1. 4H-SiC in P63mc, B on C's site next to Si on C's site, 4H polytype, charge 0, spin 1/2, on the quasi-cubic site of C and the quasi-cubic site of C, about C1 symmetry, nucleus: Si with 3 C at 1.88 to 1.89 Å and 1 B at 1.98 Å, 1.98 Å from the atom with the most spin: HSE06 (remark: the isotropic part lacks core polarization) ²⁹Si isotropic hyperfine coupling constant -78.5 MHz, anisotropic ²⁹Si hyperfine constant b (A∥ = a + 2b) -15.9 MHz